DFT results

r2SCAN+U and HSE06 gives BaCoRuO6 [P312] a static k value of 14.5. HSE06 with spin–orbit coupling gives holes in defect chalcopyrite magnesium gallium selenide a maximum PF/τ at 300 K of 10 ×10¹⁰ W/(m K² s), a maximum PF/τ at 600 K of 28 ×10¹⁰ W/(m K² s) and a maximum PF/τ at 900 K of 43 ×10¹⁰ W/(m K² s). HSE06 with spin–orbit coupling predicts that holes in rhombohedral antimony tritelluride has a Seebeck coefficient at 600 K and a carrier concentration of 1e+18 cm⁻³ of 60 uV/K, a Seebeck coefficient at 600 K and a carrier concentration of 1e+19 cm⁻³ of 242 uV/K, a Seebeck coefficient at 600 K and a carrier concentration of 1e+20 cm⁻³ of 174 uV/K and a Seebeck coefficient at 600 K and a carrier concentration of 1e+21 cm⁻³ of 53 uV/K. r2SCAN meta-GGA predicts that LaCuZnP2 [P3m1] has a u_rms of P along c at 298 K of 0.078 Å and a root-mean-square displacement of phosphorus perpendicular to the c axis at 298 K of 0.082 Å. r2SCAN+rVV10 and r2SCAN gives C3H5CdNO2S [P2_12_12_1] a single-crystal elastic constant C44 of 12.8 GPa, a single-crystal elastic constant C55 of 15.9 GPa and a single-crystal elastic constant C66 of 26.2 GPa. HSE06 with spin–orbit coupling gives electrons in Tl2PbZrS4 [C2/c] a Seebeck coefficient at 900 K and a carrier concentration of 1e+18 cm⁻³ of -514 uV/K, a Seebeck coefficient at 900 K and a carrier concentration of 1e+19 cm⁻³ of -319 uV/K and a Seebeck coefficient at 900 K and a carrier concentration of 1e+20 cm⁻³ of -152 uV/K. r2SCAN with spin–orbit coupling predicts that n-type conduction in InSbS [Cm] (remark: The undoped crystal's own electrons and holes change the coefficient by 10 μV/K or more up to 10¹⁸ per cm³ at 900 K, and the second set's often at heavier doping and lower temperature too. Those values hang on the gap, and on giving electrons and holes the same relaxation time. r2SCAN usually makes a gap too narrow. HSE06 gives these bands a gap of 1.22 eV) has a Seebeck coefficient at 600 K and a carrier concentration of 1e+18 cm⁻³ of -474 uV/K, a Seebeck coefficient at 600 K and a carrier concentration of 1e+19 cm⁻³ of -286 uV/K, a Seebeck coefficient at 600 K and a carrier concentration of 1e+20 cm⁻³ of -143 uV/K and a Seebeck coefficient at 600 K and a carrier concentration of 1e+21 cm⁻³ of -71 uV/K. HSE06 with spin–orbit coupling predicts that holes in BaAgSeF [P4/nmm] has a maximum PF/τ at 300 K of 5.6 ×10¹⁰ W/(m K² s), a maximum PF/τ at 600 K of 16 ×10¹⁰ W/(m K² s) and a maximum PF/τ at 900 K of 27 ×10¹⁰ W/(m K² s). r2SCAN meta-GGA gives Ca3MoO6 [P2_1/c] (at 300 K) a grain-interior phonon thermal conductivity parallel to a at 100 nm grain size of 1.9 W/mK, a κ_L ∥ b (within one 100 nm grain) of 2.0 W/mK and a κ_L along c in a single 100 nm grain of 2.0 W/mK. r2SCAN+rVV10 predicts that ordered GeTe0.875Se0.125 [R3m] has a slope of ω(P) for the highest-energy phonon of 1.0 cm-1/GPa, a Grüneisen parameter of the highest-frequency mode of 0.17, a lowest Grüneisen parameter among modes from 50 cm-1 upward of -1.1 and a bulk modulus of 34 GPa. r2SCAN meta-GGA predicts that LuTiO3Cl [C2/m] has a highest lattice vibrational frequency of 814 cm⁻¹, an ω_LO,max at Γ of 813 cm⁻¹, an average phonon frequency of 326 cm⁻¹, a Debye temperature θ_D from the average phonon frequency of 626 K, a largest frequency gap in the phonon band structure of 0 cm⁻¹ and a zero-point energy of 60.7 meV atom⁻¹. r2SCAN+rVV10 predicts that CmHBr2 [P6_3/mmc] (at 600 K) has a frequency at 50% cumulative lattice thermal conductivity for 100 nm grains of 54 cm⁻¹ and a frequency at 90% cumulative lattice thermal conductivity for 100 nm grains of 100 cm⁻¹. r2SCAN meta-GGA predicts that titanite (calcium titanosilicate) [C2/c] has a calculated energy band gap of 3.47 eV. r2SCAN+rVV10 predicts that ScSbS3 [P2_1/m] (at 300 K) has a grain-interior phonon thermal conductivity parallel to a at 100 nm grain size of 3.0 W/mK, a κ_L ∥ b (within one 100 nm grain) of 5.7 W/mK and a κ_L along c in a single 100 nm grain of 0.58 W/mK. r2SCAN meta-GGA predicts that natisite-type Li2TiGeO5 has a formation enthalpy of -2.53 eV atom⁻¹. r2SCAN meta-GGA predicts that GaAl7O12 [R-3] has a position of the strongest infrared absorption band of 554 cm⁻¹, an integrated IR intensity (strongest peak) of 3208 km/mol, a summed IR intensity ΣI_IR of 16205 km/mol and a wavenumber of the highest-lying longitudinal polar phonon of 883 cm⁻¹. HSE06 hybrid DFT gives Li6CuB4O10 [P-1] an electronic part of the relative permittivity (ε_el) of 2.58, an index of refraction (n) of 1.61, a birefringence Δn of 0.156, a reflectance in the transparent region below the gap of 0.054 and an electronic polarizability of 16.4 Å³ per formula unit. r2SCAN meta-GGA gives BaCuF4 [Cmc2_1] a mean vibrational wavenumber of the Ba sublattice of 94 cm⁻¹, a mean vibrational wavenumber of the Cu sublattice of 221 cm⁻¹ and a mean vibrational wavenumber of the F sublattice of 254 cm⁻¹. r2SCAN meta-GGA gives Ag2Ga2TeS3 [C2] (at 300 K) a median phonon mean free path for heat conduction of 6.4 nm, a median group velocity of heat-carrying phonons of 1.5 km s⁻¹ and a median heat-carrier lifetime of 4.6 ps. r2SCAN meta-GGA predicts that B-type aluminium metaphosphate [P2_1/c] has a wavenumber of the highest-lying longitudinal polar phonon of 1366 cm⁻¹. r2SCAN meta-GGA gives Hf6CoBi2 [P-62m] a √⟨u²⟩ per Cartesian component for Hf at 0 K of 0.032 Å, a √⟨u²⟩ per Cartesian component for Co at 0 K of 0.045 Å and a √⟨u²⟩ per Cartesian component for Bi at 0 K of 0.029 Å. HSE06 with spin–orbit coupling gives ZnSnAsP [R3m] an undoped thermopower S at 300 K with relaxation time inversely proportional to the DOS of -957 uV/K, an undoped thermopower S at 600 K with relaxation time inversely proportional to the DOS of -484 uV/K and an undoped thermopower S at 900 K with relaxation time inversely proportional to the DOS of -322 uV/K. r2SCAN+rVV10 gives MnTeSe4 [C2/m] a highest lattice vibrational frequency of 262 cm⁻¹, an average phonon frequency of 136 cm⁻¹, a Debye temperature θ_D from the average phonon frequency of 260 K, a largest frequency gap in the phonon band structure of 0 cm⁻¹, a zero-point energy of 25.2 meV atom⁻¹ and a specific heat at constant volume at 298 K of 0.288 J/(g K). r2SCAN meta-GGA gives Ta5Ge3 [I4/mcm] a (s11 + s12) at T = 0 K of 2.19 1/TPa, a 0 K compliance matrix element S13 of -0.75 1/TPa and a 0 K compliance matrix element S33 of 3.49 1/TPa.